Computed values

Formula & Symmetry & Theory & DOS at EF with SOC [per eV per atom] & E_coh (SOC) [eV/atom] \\
\hline
CaPtRhO6 & P-31c & DFT (r2SCAN) & 0.13 & 4.54 \\